Simulation summary

## cubic Sr4TiTa3O12 (space group Im-3m, no. 229), (110) surface
r2SCAN results
surface energy: 1.42 J/m2

## 3R-MoSe2, (11-20) surface
r²SCAN+rVV10 results
surface energy: 1.87 J/m2